Crystal; Space group; System; Functional; Heat-carrier mean free path (median) [nm]; Median group speed of heat-conducting phonon modes [km s⁻¹]; Median phonon scattering time for heat-carrying modes [ps]
Y3CuSiSe7; No. 173; at 600 K; r²SCAN; 11; 2.2; 4.7
CsCr(CO3)2; No. 148; at 300 K; r2SCAN+U; 13; 2.7; 5.5
FrY3F10; No. 225; at 600 K; r²SCAN; 11; 2.1; 6.3
lanthanum oxide (La2O3); No. 167; at 600 K; r²SCAN; 22; 2.4; 6.6
SrHfN2; No. 129; at 300 K; r²SCAN; 14; 2.6; 6.3
AmOBr; P4/nmm; at 300 K; r2SCAN+rVV10; 19; 2.0; 12
CuSbAs2; No. 122; at 300 K; r2SCAN+rVV10; 100; 2.1; 44
MgGaO(BO3); No. 62; at 300 K; r²SCAN; 36; 3.8; 7.8
NiTi2O2(PO4)2; No. 14; at 300 K; r2SCAN+U; 36; 3.7; 8.8
Chevrel-phase Mo3Te4; -; at 300 K; r²SCAN; 110; 2.2; 51
CdInAsS; No. 160; at 300 K; r2SCAN+rVV10; 200; 2.0; 89
rubidium calcium bromide (RbCaBr3); No. 62; at 300 K; r2SCAN+rVV10; 2.9; 1.7; 1.3